DFT results

Crystal; Space group; Case; Method; Result
Ti2WTa2C5; R3m; -; r²SCAN; "a-axis length 3.106 Å; unit-cell parameter c 37.99 Å"
Ba4Au2AsP; P2/m; Te-for-P substitution (Te_P), 1 in 4; r²SCAN; "a-axis length 8.159 Å; unit-cell parameter b 4.780 Å; unit-cell parameter c 8.272 Å; average bond length at the dopant site (6 nearest neighbors) 3.431 Å; atomic volume change ΔΩ/Ω_0 1.279 %"
TbCu4In; F-43m; Ag-for-Cu substitution (Ag_Cu), 1 in 16; GGA-PBEsol; "a-axis length 7.179 Å; average bond length at the dopant site (6 nearest neighbors) 2.608 Å; atomic volume change ΔΩ/Ω_0 1.902 %"
Cs2VCl4Br2; I4/mmm; Sr substituting for Cs, 1 in 8; r²SCAN; "a-axis length 7.310 Å; unit-cell parameter c 10.62 Å; atomic volume change ΔΩ/Ω_0 -0.693 %"
Ti2VAu; Ama2; -; r²SCAN; "a-axis length 5.008 Å; unit-cell parameter b 7.075 Å; unit-cell parameter c 7.046 Å; calculated density 9.143 g/cm^3; mean distance to the closest neighbouring atom 2.561 Å; average nearest-neighbor distance around Au (CN = 12) 2.794 Å"
In4NPAs2; P-42m; S-for-As substitution (S_As), 1 in 8; r²SCAN; "a-axis length 5.758 Å; unit-cell parameter c 5.797 Å; average bond length at the dopant site (4 nearest neighbors) 2.633 Å; atomic volume change ΔΩ/Ω_0 -0.191 %"
Y3BiTe2; C2/m; -; r²SCAN; "a-axis length 7.624 Å; unit-cell parameter b 13.15 Å; unit-cell parameter c 4.411 Å; calculated density 6.726 g/cm^3; mean distance to the closest neighbouring atom 3.106 Å; average nearest-neighbor distance around Y (CN = 6) 3.110 Å"
MgCoF4; Cmmm; under +1% of biaxial strain in the (001) plane ({001} on the underlying tetragonal axes); GGA-PBEsol; "a-axis length 6.627 Å; unit-cell parameter b 6.656 Å; unit-cell parameter c 3.096 Å"
FePt2Ni; P4/mmm; Co-for-Fe substitution (Co_Fe), 12.5% Co; GGA-PBEsol; "a-axis length 3.811 Å; unit-cell parameter c 3.624 Å; average bond length at the dopant site (12 nearest neighbors) 2.648 Å; atomic volume change ΔΩ/Ω_0 -0.321 %"
Pd2S3; Pmmn; -; HSE06+D3; "a-axis length 5.712 Å; unit-cell parameter b 5.800 Å; unit-cell parameter c 6.398 Å; calculated density 4.842 g/cm^3; mean distance to the closest neighbouring atom 2.228 Å; avg. interlayer spacing 6.398 Å"
Ca3Pt2Ga4; C2/m; Al-for-Pt substitution (Al_Pt), 1 in 6; r²SCAN; "a-axis length 10.88 Å; unit-cell parameter b 4.294 Å; unit-cell parameter c 8.787 Å; average bond length at the dopant site (4 nearest neighbors) 2.628 Å; atomic volume change ΔΩ/Ω_0 0.799 %"
PdCuZn2; P4/mmm; In substituting for Pd, 1 in 8; r²SCAN; "a-axis length 3.895 Å; unit-cell parameter c 3.576 Å; average bond length at the dopant site (12 nearest neighbors) 2.743 Å; atomic volume change ΔΩ/Ω_0 2.099 %"
La3Pt2NiZn3; P-62m; -; r²SCAN; "a-axis length 7.433 Å; unit-cell parameter c 3.991 Å"
LaCoNi; P-6m2; -; GGA-PBEsol; "a-axis length 3.953 Å; unit-cell parameter c 4.010 Å"
In2GaTe3; P-3m1; -; r²SCAN; "a-axis length 4.323 Å; unit-cell parameter c 10.63 Å"
Cs2AuCuTeSe; P1; -; HSE; "a-axis length 5.526 Å; unit-cell parameter b 5.664 Å; unit-cell parameter c 8.605 Å; calculated density 4.786 g/cm^3; mean distance to the closest neighbouring atom 2.832 Å"